First-principles data

formula, space group, case, theory, heat of solution of As [eV], heat of solution of As at saturation [eV], change of volume by one atom of As [Å³], excess of the heat at saturation over that from the element [eV]
CoFe5Ge6, "P2/m, no. 10", dilute As impurity, DFT (r2SCAN), -0.22, 0.04, -0.6, 0.26
MnSi2, Cmce, dilute As solute, DFT (r2SCAN), 0.59, 0.84, 2.2, 0.25
CoGe, "P-62m, no. 189", dilute As impurity, DFT (r2SCAN), -0.09, 0.44, 0.6, 0.53
B20 FeGe, P213, dilute As solute, DFT (r2SCAN), 0.13, 0.28, 1.1, 0.15